DFT results

crystal	space group	system	theory	result
hexagonal Ga3Hf3NiRh2(10-10) surface	P-62m	slab thickness = 12.3 Å	DFT-HSE06	average DOS within approximately ±0.2 eV of the Fermi level 0.388 states/eV per atom
tetragonal CaMnRuSi2(100) surface	I-4m2	slab thickness = 6.0 Å	DFT-PBEsol	average DOS within approximately ±0.2 eV of the Fermi level 0.641 states/eV per atom; largest local magnetic moment (spin contribution) 3.071 Bohr magnetons
NiAu5	C2/m	-	DFT-HSE06	average DOS within approximately ±0.2 eV of the Fermi level 0.300 states/eV per atom
cobalt diselenide (CoSe2)	-	slab model of the (100) surface, roughly 9 Å in thickness, outermost Se sites occupied by Te	DFT (LDA)	average DOS within approximately ±0.2 eV of the Fermi level 0.582 states/eV per atom
rhombohedral Co3Fe4(0001) surface	R-3m	slab thickness = 5.7 Å	r2SCAN+rVV10	average DOS within approximately ±0.2 eV of the Fermi level 0.322 states/eV per atom; largest local magnetic moment (spin contribution) 3.248 Bohr magnetons
Sb3Ti5	-	slab model of the (101) surface, roughly 7 Å in thickness, outermost Ti sites occupied by Zr	DFT-r2SCAN	average DOS within approximately ±0.2 eV of the Fermi level 0.918 states/eV per atom
TaVWSi6	Fmm2	(010) surface, 4.0 Å film	DFT-HSE06	average DOS within approximately ±0.2 eV of the Fermi level 0.673 states/eV per atom
tetragonal MoNb4Ta4(100) surface	I4/mmm	slab thickness = 9.8 Å	DFT-r2SCAN	average DOS within approximately ±0.2 eV of the Fermi level 0.919 states/eV per atom
hexagonal AuHfZn4(11-20) surface	P6/mmm	slab thickness = 6.4 Å	DFT-r2SCAN	average DOS within approximately ±0.2 eV of the Fermi level 0.410 states/eV per atom
monoclinic zirconium ditelluride (ZrTe2)	C2/m	(010) surface, slab thickness = 5.8 Å	DFT-PBEsol	average DOS within approximately ±0.2 eV of the Fermi level 0.642 states/eV per atom
In3Pt2	-	slab model of the (0001) surface, roughly 11 Å in thickness, outermost In sites occupied by Zn	OFR2	average DOS within approximately ±0.2 eV of the Fermi level 0.407 states/eV per atom
Ir2Ni	Pnma	(001) surface, 7.9 Å film	DFT-PBEsol	average DOS within approximately ±0.2 eV of the Fermi level 1.712 states/eV per atom
monoclinic Cu2GaY2(010) surface	C2/c	slab thickness = 10.8 Å	rMS-RPBEl	average DOS within approximately ±0.2 eV of the Fermi level 0.779 states/eV per atom
Rh3CoGa4	P4/mmm	-	PBEsol+SOC	average DOS within approximately ±0.2 eV of the Fermi level 0.396 states/eV per atom; largest local magnetic moment (spin contribution) 0.437 Bohr magnetons; maximum magnitude of the site-projected orbital moment 0.023 Bohr magnetons
Rh2In5	C2/m	(100) surface, 13.2 Å film	DFT-PBEsol	average DOS within approximately ±0.2 eV of the Fermi level 0.442 states/eV per atom
tetragonal GaSeZr(100) surface	P4/nmm	slab thickness = 5.5 Å	DFT (LDA)	average DOS within approximately ±0.2 eV of the Fermi level 0.603 states/eV per atom
tetragonal Al2HfTi2(100) surface	P4/mbm	slab thickness = 11.1 Å	r2SCAN+SOC	average DOS within approximately ±0.2 eV of the Fermi level 1.043 states/eV per atom
rhombohedral AgPt4(10-11) surface	R-3m	slab thickness = 9.5 Å	BEEF-vdW	average DOS within approximately ±0.2 eV of the Fermi level 1.361 states/eV per atom
TaNbMo2	P4/mmm	-	DFT (LDA)	average DOS within approximately ±0.2 eV of the Fermi level 0.602 states/eV per atom; mean Fermi speed 7.349 10⁵ m/s
PdCo2Ge2	P4/mbm	(100) surface, 6.8 Å film	DFT-PBEsol	average DOS within approximately ±0.2 eV of the Fermi level 0.829 states/eV per atom; degree of spin polarisation around EF -30.85 %; largest local magnetic moment (spin contribution) 1.075 Bohr magnetons
tetragonal Ru5YZr4(110) surface	P4/mmm	slab thickness = 9.2 Å	BEEF-vdW	average DOS within approximately ±0.2 eV of the Fermi level 0.917 states/eV per atom
ScZr2In3	Cmmm	-	DFT-HSE06	average DOS within approximately ±0.2 eV of the Fermi level 0.633 states/eV per atom
rhombohedral Ni2PdPt	R-3m	-	GAM	average DOS within approximately ±0.2 eV of the Fermi level 1.575 states/eV per atom; mean Fermi speed 2.738 10⁵ m/s; degree of spin polarisation around EF -79.82 %; largest local magnetic moment (spin contribution) 0.845 Bohr magnetons
Ag5Al4	I4/mmm	-	r2SCAN+rVV10	average DOS within approximately ±0.2 eV of the Fermi level 0.308 states/eV per atom